Computed values

Task: estimate the DFT-r2SCAN result for V2FeB2 [P4/mbm].
Answer: crystal density 6.36 g/cm3, formation energy with respect to competing phases 48 meV/atom, cohesive energy per atom 5.95 eV/atom and N(E_F) 0.40 per eV per atom

Q: What does rev-vdW-DF2 give for hexagonal BIr₂ [P6₃/mmc]?
A: The crystal density is 18.35 g/cm3, the formation energy with respect to competing phases is 30 meV/atom and the N(E_F) is 0.63 per eV per atom.

Q: What does DFT-r2SCAN give for rhombohedral Ca₃MoO₆ [R-3]?
A: The crystal density is 3.76 g/cm3, the formation energy with respect to competing phases is -1 meV/atom and the cohesive energy per atom is 5.83 eV/atom.

Task: estimate the r2SCAN+rVV10 result for Na2AgP [Cmcm].
Answer: crystal density 3.64 g/cm3, formation energy with respect to competing phases -48 meV/atom and cohesive energy per atom 2.66 eV/atom

Q: What does r2SCAN+rVV10 give for tetragonal BNi₂ [I4/mcm]?
A: The crystal density is 8.38 g/cm3, the formation energy with respect to competing phases is -25 meV/atom, the cohesive energy per atom is 5.65 eV/atom and the N(E_F) is 0.57 per eV per atom.
As measured, it has a density of 7.9 g/cm³ (298 K).

Q: What does DFT-r2SCAN give for BiMoO4 [P21/c]?
A: The crystal density is 7.39 g/cm3, the formation energy with respect to competing phases is 46 meV/atom and the cohesive energy per atom is 5.00 eV/atom.

Task: estimate the DFT-r2SCAN result for orthorhombic AsCoMn [Pnma].
Answer: crystal density 7.87 g/cm3, formation energy with respect to competing phases 37 meV/atom, cohesive energy per atom 3.90 eV/atom and N(E_F) 0.26 per eV per atom

Task: estimate the DFT-r2SCAN result for tetragonal BaO₇U₂ [I4₁/amd].
Answer: crystal density 7.84 g/cm3, formation energy with respect to competing phases -13 meV/atom and cohesive energy per atom 6.66 eV/atom

Task: estimate the r2SCAN+rVV10 result for tetragonal AgInTe₄Zn₂ [I-4].
Answer: crystal density 5.84 g/cm3, formation energy with respect to competing phases 7 meV/atom and cohesive energy per atom 2.80 eV/atom

Task: estimate the DFT-r2SCAN result for monoclinic Ca₄Nb₂₅O₄₀ [P2/m].
Answer: crystal density 5.87 g/cm3, formation energy with respect to competing phases 66 meV/atom, cohesive energy per atom 6.72 eV/atom and N(E_F) 0.13 per eV per atom

Q: What does DFT-r2SCAN give for cubic Al₃BP₄ [P-43m]?
A: The crystal density is 2.47 g/cm3, the formation energy with respect to competing phases is 173 meV/atom and the cohesive energy per atom is 4.32 eV/atom.

Task: estimate the r2SCAN+rVV10 result for MgPb2Bi2 [Cmc21].
Answer: crystal density 8.92 g/cm3, formation energy with respect to competing phases 38 meV/atom, cohesive energy per atom 2.69 eV/atom and N(E_F) 0.10 per eV per atom

Task: estimate the DFT-r2SCAN result for orthorhombic Al₂SnTi₅ [Fmmm].
Answer: crystal density 4.90 g/cm3, formation energy with respect to competing phases 24 meV/atom, cohesive energy per atom 4.60 eV/atom and N(E_F) 0.78 per eV per atom

Task: estimate the DFT-r2SCAN result for rhombohedral ordered CdSe₀.₂S₀.₈ [R3m].
Answer: crystal density 4.91 g/cm3, formation energy with respect to competing phases 7 meV/atom and cohesive energy per atom 2.76 eV/atom

Task: estimate the DFT-r2SCAN result for monoclinic Ca₂InN₄P [P2₁].
Answer: crystal density 4.32 g/cm3, formation energy with respect to competing phases 114 meV/atom and cohesive energy per atom 4.55 eV/atom

Q: What does r2SCAN+rVV10 give for monoclinic MgO₂₀V₈ [Pm]?
A: The crystal density is 3.53 g/cm3, the formation energy with respect to competing phases is 45 meV/atom and the cohesive energy per atom is 5.95 eV/atom.

Task: estimate the r2SCAN+rVV10 result for Rb2S5 [P212121].
Answer: crystal density 2.83 g/cm3, formation energy with respect to competing phases -17 meV/atom and cohesive energy per atom 3.18 eV/atom
Experiment gives it a density of 2.628 g/cm³ (288 K).

Q: What does DFT-r2SCAN give for hexagonal PtScSn [P-62c]?
A: The crystal density is 10.20 g/cm3, the formation energy with respect to competing phases is 29 meV/atom, the cohesive energy per atom is 5.38 eV/atom and the N(E_F) is 0.43 per eV per atom.

Q: What does DFT-r2SCAN give for monoclinic Ba₂Ir₃O₈ [C2/m]?
A: The crystal density is 8.27 g/cm3, the formation energy with respect to competing phases is 42 meV/atom and the cohesive energy per atom is 5.29 eV/atom.

Task: estimate the DFT-r2SCAN result for tetragonal Cu₄KSe₃ [P4/mmm].
Answer: crystal density 5.67 g/cm3, formation energy with respect to competing phases 13 meV/atom, cohesive energy per atom 3.45 eV/atom and N(E_F) 0.37 per eV per atom

Q: What does r2SCAN+rVV10 give for hexagonal Pd2Ge [P-62m]?
A: The crystal density is 10.63 g/cm3, the formation energy with respect to competing phases is -69 meV/atom, the cohesive energy per atom is 4.86 eV/atom and the N(E_F) is 0.21 per eV per atom.
Experimentally, it has a density of 10.69 g/cm³ (Fe2P type, X-ray density).

Task: estimate the r2SCANh result for Tb4O4S3 [Amm2].
Answer: crystal density 7.05 g/cm3 and formation energy with respect to competing phases 24 meV/atom

Task: estimate the r2SCAN+rVV10 result for monoclinic Na₄O₃Sn [Cc].
Answer: crystal density 3.30 g/cm3, formation energy with respect to competing phases -22 meV/atom and cohesive energy per atom 3.63 eV/atom

Q: What does DFT-r2SCAN give for orthorhombic Al₄Bi₂O₉ [Pbam]?
A: The crystal density is 6.21 g/cm3, the formation energy with respect to competing phases is -27 meV/atom and the cohesive energy per atom is 5.63 eV/atom.
Experiment gives it a density of 6220 kg/m³.

Q: What does DFT-r2SCAN give for Bi24O33(PO4)2 [P222]?
A: The crystal density is 8.87 g/cm3, the formation energy with respect to competing phases is 4 meV/atom and the cohesive energy per atom is 4.10 eV/atom.

Task: estimate the r2SCAN+rVV10 result for monoclinic As₂Bi₂K₅ [C2/m].
Answer: crystal density 3.85 g/cm3, formation energy with respect to competing phases 17 meV/atom, cohesive energy per atom 2.28 eV/atom and N(E_F) 0.22 per eV per atom

Q: What does DFT-r2SCAN give for orthorhombic BaCdK₂P₂ [Pmc2₁]?
A: The crystal density is 3.74 g/cm3, the formation energy with respect to competing phases is 16 meV/atom and the cohesive energy per atom is 2.64 eV/atom.

Task: estimate the DFT-r2SCAN result for rhombohedral C₄Th₅ [R-3m].
Answer: crystal density 10.37 g/cm3, formation energy with respect to competing phases 19 meV/atom, cohesive energy per atom 7.07 eV/atom and N(E_F) 0.43 per eV per atom

Task: estimate the DFT-r2SCAN result for Mg4Sb2O9 [P-3c1].
Answer: crystal density 4.98 g/cm3, formation energy with respect to competing phases -13 meV/atom and cohesive energy per atom 4.87 eV/atom

Task: estimate the DFT-r2SCAN result for tetragonal Au₆GaMg₂ [P4₂/mnm].
Answer: crystal density 14.04 g/cm3, formation energy with respect to competing phases 24 meV/atom, cohesive energy per atom 3.35 eV/atom and N(E_F) 0.22 per eV per atom

Q: What does DFT-r2SCAN give for rhombohedral ordered GeTe₀.₇₅S₀.₂₅ [R3m]?
A: The crystal density is 5.56 g/cm3, the formation energy with respect to competing phases is 91 meV/atom and the cohesive energy per atom is 3.19 eV/atom.

Task: estimate the DFT-r2SCAN result for tetragonal Cs₄O₅Pa [I4].
Answer: crystal density 5.62 g/cm3, formation energy with respect to competing phases 27 meV/atom and cohesive energy per atom 4.57 eV/atom